DFT results

Task: estimate the PBEsol + Landauer transport result for the Ti-on-Ni substitutional defect at a CsCl-type NiAl Σ5 (210)[001] symmetric tilt CSL boundary (5.45 solute atoms/nm²) (remark: the same calculation in r2SCAN missed its lab check on pure metals' clean boundaries; the solute changed the boundary's structure; may not be converged).
Answer: specific resistance added to the clean boundary's 0.205 fΩ m², specific resistance 0.988 fΩ m², mean electron reflection probability 50.2 % and Landauer conductance per area 0.5083 ×10¹⁵ S/m²

Q: What does PBEsol (partly with r2SCAN force constants) + T-matrix and Boltzmann transport give for Au on Al's site in wurtzite AlN [P63mc] (neutral, 2 unpaired electrons, 1e20 defects/cm³) (remark: the same calculation in r2SCAN missed its lab check; leaves out scattering by the defect's spin or reorientation; rough, as its electronic state depends on the k-points; sensitive to a small gap between the defect's levels)?
A: The mean phonon-defect scattering rate (2 THz) is 61 ns⁻¹, the mean phonon-defect scattering rate (3 THz) is 110 ns⁻¹, the mean phonon-defect scattering rate (4 THz) is 90 ns⁻¹, the mean phonon-defect scattering rate (6 THz) is 120 ns⁻¹, the mean phonon-defect scattering rate (8 THz) is 120 ns⁻¹ and the mean phonon-defect scattering rate (12 THz) is 140 ns⁻¹.